Formula & Symmetry & Method & Result \\
\hline
PtTl2BrCl5 & I4mm, no. 107 & r²SCAN+rVV10 & hole effective mass in the ab plane 1.4 m₀; hole effective mass along [001] 3.6 m₀ \\
IrCaF6 & R-3, no. 148 & r2SCAN & hole effective mass in the ab plane 14 m₀; hole effective mass along [001] 12 m₀ \\
ZnLuRbSe3 & Cmcm, no. 63 & r²SCAN+rVV10 & hole mass along the a-axis 0.24 m₀; hole effective mass along [001] 1.8 m₀; hole effective mass along b 3.4 m₀ \\
Li2GeV2SiO10 & Pm, no. 6 & r2SCAN & m* of holes at 8° from the c-axis 1.3 m₀; hole effective mass along b 1.9 m₀; hole effective mass m_h* at 8° from the (100) normal 13 m₀ \\
TaPb2K3S6 & C2/m, no. 12 & r²SCAN+rVV10 & hole effective mass along b 0.23 m₀; hole mass along the a-axis 0.31 m₀ \\
Rb2SiSe4 & C2/m, no. 12 & r²SCAN+rVV10 & hole effective mass along b 0.48 m₀; m* of holes at 8° from the c-axis 3.1 m₀; hole effective mass m_h* at 8° from the (100) normal 16 m₀ \\
WBa3O5Br2 & Cmcm, no. 63 & r2SCAN & hole mass along the a-axis 1.7 m₀; hole effective mass along [001] 2.1 m₀ \\
CsNaCoCl4 & P21/m & r²SCAN+U+rVV10 & hole effective mass along b 11 m₀; hole mass along the a-axis 19 m₀ \\
DyGdRb2O4 & P-3m1, no. 164 & r2SCAN & hole effective mass in the ab plane 2.8 m₀ \\
Cs2MnZr3O8 & R3m & r²SCAN+U & hole effective mass in the ab plane 4.2 m₀ \\
MgMn2P2O8F2 & P-1, no. 2 & r²SCAN+U & hole effective mass at 8° from [111] 4.1 m₀; hole effective mass at 16° from [1−11] 13 m₀ \\
Pu3CoRb2O12 & R-3m, no. 166 & r2SCAN & hole effective mass in the ab plane 11 m₀; hole effective mass along [001] 36 m₀ \\